Simulation summary

According to r2SCAN+rVV10, SrZn2Bi2 (Fmmm) has an unscreened Drude plasma energy of 6.02 eV, a minimum principal-axis bare plasma energy ħω_p,min of 1.45 eV, a lowest bulk plasmon energy of 11.79 eV, a fraction of incident sunlight absorbed by an opaque specimen of 39 %, a daylight transmission at 10 nm thickness of 22 % and a hyperbolic window width of 1.13 eV.